Calculated properties

TiAl(101) on Al2O3(01−12) (corundum structure) | r2SCAN+rVV10 with HSE06 band edges | electron barrier: 3.46 eV
Fm-3m CaO(100) on Cmc21 Bi2SiO5(100) | r2SCAN+rVV10 with HSE06 band edges | valence offset (film less substrate): 0.173 eV | conduction offset (film less substrate): 1.75 eV
hexagonal PdTe(0001) on a rhombohedral Ga2O3(0001) substrate | r2SCAN+rVV10 with HSE06 band edges (remark: this method failed a lab check: a barrier's change between two metals on one substrate) | electron barrier: 1.81 eV | hole barrier: 2.83 eV
I4/mcm Pt3Ge(211) on Fm-3m MgO(100) | r2SCAN+rVV10 with HSE06 band edges (remark: this method failed a lab check: a barrier's change between two metals on one substrate) | electron barrier: 3.85 eV | hole barrier: 2.84 eV
Be5Zn7P8 [P-4m2, tetragonal] | r²SCAN | volume: 16 Å³/atom
orthorhombic BaZnOS(010)/cubic PbSe(100) heterojunction | r2SCAN+rVV10 with HSE06 band edges | valence offset (film less substrate): -1.59 eV | conduction offset (film less substrate): 1.48 eV
1L-WSSe (Se side down)/Ta(111) interface | r2SCAN+rVV10 | unrelaxed work of separation: 1.17 J/m² | spacing: 2.33 Å | work function of the contact: 3.94 eV | change of vacuum level on adding the sheet: 0.821 eV
rhombohedral CdCl2(0001)/cubic GaAs(111)B heterojunction | r2SCAN+rVV10 with HSE06 band edges | valence offset (film less substrate): -4.39 eV | conduction offset (film less substrate): -0.832 eV